{"compound": "RaCdAs₂O₇", "space_group": "P1̄", "method": "r2SCAN", "E_f [eV atom⁻¹]": -1.8}
{"compound": "Ba2Rh4SnSb3", "space_group": "P-4m2", "method": "r2SCAN", "E_f [eV atom⁻¹]": -0.8}
{"compound": "MnSn₂SbS₅", "space_group": "Cmc2₁", "method": "r²SCAN+rVV10", "E_f [eV atom⁻¹]": -0.5}
{"compound": "BaSrPd₂Al₄", "space_group": "Amm2", "method": "r2SCAN", "E_f [eV atom⁻¹]": -0.6}